We ran WC on AgBa2P [R3m, rhombohedral] and found that its harmonic average of the effective mass of holes over crystal directions is 0.805 m_e.

We ran DFT-PBEsol on NiFe3Mn4 [Fmm2, orthorhombic] and found that its average distance from Ni to its 12 nearest neighbors is 2.428 Å.

When Zn2MoTa3C2 [P3m1, trigonal] is calculated with DFT-PBEsol, the elastic tensor component C33 is 286.9 GPa, the elastic tensor component C44 is 124.1 GPa, the Poisson's ratio (Voigt–Reuss–Hill average) is 0.249, the polycrystalline longitudinal sound velocity is 5.434 km s⁻¹, the polycrystalline transverse sound velocity is 3.143 km s⁻¹ and the Debye temperature from elastic constants is 433.2 K.

When In2Sc3Y2N7 [R3m, rhombohedral] (-1.5% biaxial strain in the (0001) plane) is calculated with r²SCAN+D3(BJ), the theoretical minimum direct energy gap is 1.488 eV.

We ran SG4 on CuPdYMg [F-43m, cubic] and found that its V/N is 18.2 Å3/atom.

When HgSbP [P3m1, trigonal] is calculated with r²SCAN+rVV10, the formation enthalpy is 0.14 eV per atom.

When YCsSSe [R3m, rhombohedral] is calculated with DFT-PBEsol, the effective mass of electrons is 0.51 m_e.

When Zn2BrCl3 [Fmm2] is calculated with HSE06+D3(BJ), the effective mass of electrons is 0.35 m_e.

We ran Stillinger-Weber (force field) on CdZn3Se2Te2 [Pm] (remark: without LO-TO splitting) and found that its maximum zone-center phonon frequency (no LO-TO splitting) is 305 cm^-1.

When Ca4P2IBr [P2/m] is calculated with DFT (r2SCAN), the formation enthalpy is -1.77 eV per atom.

When In3RhSc3Si2 [P-62m, hexagonal] is calculated with DFT (r2SCAN), the V/N is 19.3 Å3/atom.

When Zr2C (dizirconium carbide) [P-3m1, trigonal] is calculated with optB88-vdW, the V/N is 17.2 Å3/atom.

We ran DFT (r2SCAN) on LaLuNb2O8 [Cm] (+2% biaxial strain in the (001) plane) and found that its theoretical minimum direct energy gap is 3.464 eV.

When RuCaO4 [I4_1/a, tetragonal] is calculated with mTASK, the theoretical minimum direct energy gap is 1.066 eV.

We ran DFT (r2SCAN) on Zn2Cd2Se3Te [Pm] and found that its average distance from the Zn site to its 4 nearest neighbors is 2.544 Å.

When Ca2Zn3Se5 [R3m] is calculated with DFT-PBEsol (remark: without LO-TO splitting), the maximum zone-center phonon frequency (no LO-TO splitting) is 277 cm^-1.